First-principles data

According to r²SCAN, a freestanding sheet of Sn$_2$SSe (remark: doubtful) has a CBM depth below vacuum of 3.16 eV. According to GGA-PBE, K2As2SnS6 (P-3) (-1.5% uniaxial strain along [11-20]) has a strain energy of 1.007 meV per atom and a uniaxial stress (tension positive) of -0.785 GPa.